DFT results

LaRuSrY2 (space group P4/mmm) by DFT-r2SCAN -> mean Bader effective charge Q_B of Sr 0.97 e, mean Bader effective charge Q_B of La 0.70 e, mean Bader effective charge Q_B of Y 0.67 e, mean Bader effective charge Q_B of Ru -3.03 e
Na3CePa2Se6 (space group C2/m) by r²SCAN+rVV10 -> mean Bader effective charge Q_B of Na 0.86 e, mean Bader effective charge Q_B of Ce 1.69 e, mean Bader effective charge Q_B of Pa 1.90 e, mean Bader effective charge Q_B of Se -1.35 e
Ag4Al5Zn2 (space group C2/m) by DFT-r2SCAN -> mean Bader effective charge Q_B of Ag -1.11 e, mean Bader effective charge Q_B of Zn -0.19 e, mean Bader effective charge Q_B of Al 0.96 e
EuO8P2Si (space group C2/m) by DFT-r2SCAN -> mean Bader effective charge Q_B of Eu 1.70 e, mean Bader effective charge Q_B of Si 3.38 e, mean Bader effective charge Q_B of P 3.91 e, mean Bader effective charge Q_B of O -1.61 e